Computed values

free-standing ZrO2 slab (parent phase: polar orthorhombic Pca21, orientation: (111), cation layers: 5), c-axis polarization, per 46 Å² cell: 2 extra F⁻ on the positive side, 2 F in place of O on the negative side | r2SCAN+rVV10 (remark: not checked against measurements) | separation of cation layers 1 and 2 (layer 1 at the face with positive polarization charge): 2.943 angstrom | separation of cation layers 2 and 3 (layer 1 at the face with positive polarization charge): 2.891 angstrom | separation of cation layers 3 and 4 (layer 1 at the face with positive polarization charge): 2.892 angstrom | separation of cation layers 4 and 5 (layer 1 at the face with positive polarization charge): 2.944 angstrom
bond scission of adsorbed CH3C(O)CHCHCHC that gives CH3C(O)CHCCHC* and H* on ruthenium (0001) | optB88-vdW//rev-vdW-DF2 (remark: not checked against measurements) | ΔE of reaction with adsorbates at infinite separation: -0.18 eV
otherwise hydrogen-saturated 2×1 silicon (001) surface, band of the antisymmetric Ge-H stretch of GeH3 bonded to Ge (2 modes per cell) at the reacting site after the step GeH4(g) → GeH3* + H* (at the two atoms of one dimer (bare Ge and bare Ge)), lateral cell size 2.4 nm² | rev-vdW-DF2 (remark: not checked against measurements; the product may have lower forms) | integrated IR absorption intensity per cell, polarised along the surface normal: 20 km/mol
adsorbed cyclo-C(CH2CH3)(O)CHCCHCH on the (211) surface of rhodium | rev-vdW-DF2 | Bader net charge Q_ads: -0.78 e | work function shift on adsorption at 1 adsorbate per 1.07 nm²: -0.64 eV | highest unscaled harmonic adsorbate frequency ω_max: 3033 cm-1